rev-vdW-DF2 gives N<sub>2</sub>O adsorbed on Rh(111) precovered with 2.5 Me-amd per nm² (1.57 nm² cell, Me-amd: N,N'-dimethylacetamidinate) a shortest interfacial N–Rh bond, adsorbate N to surface Rh of 2.00 Å, a shortest interfacial O–Rh bond, adsorbate O to surface Rh of 2.06 Å, a nitrogen–nitrogen bond length in the adsorbate of 1.21 Å and a N-O bond length of the adsorbed species of 1.36 Å.